Simulation summary

r2SCAN+U run on CaNiCo3O8 [R-3m, rhombohedral], element: Li finished: calculated band gap after filling with lithium = 0.67 eV
DFT (r2SCAN) run on LiTi2V2O6 [C2/m, monoclinic], element: Li finished: calculated band gap after filling with lithium = 0.33 eV